Compound & Space group & Theory & Calculated band gap [eV] \\
\hline
triclinic AlPSe3S & P1, no. 1 & r2SCAN+rVV10 & 1.71 \\